{"formula": "WMo2S4Te2", "case": "two-dimensional structure", "xc": "HSE06 hybrid DFT", "conduction band minimum below the vacuum level [eV]": 3.52}
{"formula": "In2SeS", "sg": "P63mc", "case": "sheet, 2 layers", "xc": "DFT-LDA", "remark": "doubtful", "conduction band minimum below the vacuum level [eV]": 5.21}
{"formula": "low cristobalite (SiO2)", "case": "(001) slab, 5.2 Å slab", "experiment": "SiO2 (phase not stated): electron affinity 0.9 eV", "xc": "HSE06@PBE", "conduction band minimum below the vacuum level [eV]": 3.93}
{"formula": "In2GaS3", "case": "two-dimensional structure", "xc": "GGA-PBE", "remark": "doubtful", "conduction band minimum below the vacuum level [eV]": 4.50}
{"formula": "Bi2Sb2SeS5", "case": "sheet", "xc": "PBE0@PBE", "remark": "doubtful", "conduction band minimum below the vacuum level [eV]": 4.83}
{"formula": "GeBi2Te4", "sg": "R3m, #160", "case": "two-dimensional structure, 1 ML", "xc": "vdW-DF-C09", "remark": "doubtful", "conduction band minimum below the vacuum level [eV]": 4.26}
{"formula": "2H-SnS2", "sg": "P-3m1", "case": "sheet, 2 layers", "experiment": "SnS2 (P-3m1): electron affinity 4.16 eV (single crystal, 300 K, slight surface contamination, possible band bending, XPS and IPES)", "xc": "r2SCAN+rVV10", "conduction band minimum below the vacuum level [eV]": 5.21}
{"formula": "beta-NaS(11-20) surface", "case": "11.3 Å slab", "xc": "GGA-PBEsol", "conduction band minimum below the vacuum level [eV]": 3.04}